Computed values

Within PBEsol, ScTe [Fm-3m] is found to have a density of states within about 0.2 eV of the Fermi energy of 0.716 states/eV per atom, a ⟨v<sub>F</sub>⟩ of 5.805 10⁵ m/s, a Voigt–Reuss–Hill shear modulus of 31.65 GPa, a VRH Young's modulus of 82.75 GPa, a c<sub>11</sub> of 180.3 GPa and a c<sub>12</sub> of 17.26 GPa.